First-principles data

We ran r2SCAN meta-GGA on monoclinic Pd2Ni2Ti3As4 (Pm) and found that its states at the Fermi level per eV per atom of its element (Ti 3d) is 0.34, its states at the Fermi level per eV per atom of its element (Ni 3d) is 0.15, its states at the Fermi level per eV per atom of its element (Pd 4d) is 0.080, its states at the Fermi level per eV per atom of its element (As 4s) is 0.003 and its states at the Fermi level per eV per atom of its element (As 4p) is 0.063.
When tetragonal Sn2IrRhSr (P4/nmm) is calculated with r2SCAN meta-GGA, the states at the Fermi level per eV per atom of its element (Sr 4d) is 0.39, the states at the Fermi level per eV per atom of its element (Rh 4d) is 0.35, the states at the Fermi level per eV per atom of its element (Ir 5d) is 0.52, the states at the Fermi level per eV per atom of its element (Sn 5s) is 0.045 and the states at the Fermi level per eV per atom of its element (Sn 5p) is 0.40.